transition-state theory on rev-vdW-DF2//r2SCAN+rVV10 (no better than guessing on published processes) run on clean (110) surface of tungsten in comparison with amorphous SiO2 bearing 4.1 OH per square nanometer, initial uptake of AlCl3 after the inhibitor aniline (100 Pa; a layer with a one-molecule gap in each cell wherever it stays), precursor pressure of 10 Pa (remark: this method missed its lab check on sticking probabilities; first steps on ideal surfaces, not a film's selectivity; one patch of a glass that a learned potential made; the reference surface relaxed to a lower form; the slab has a lower form; this approach missed its lab check on selectivity; uptake on SiO2 may be too high; uptake on W(110) may be too high) finished: log10 of the ratio of the uptake rate on W(110) to that on SiO2 at 150 °C = 0.0, log10 of the ratio of the uptake rate on W(110) to that on SiO2 at 250 °C = 0.0, log10 of the ratio of the uptake rate on W(110) to that on SiO2 at 350 °C = 0.0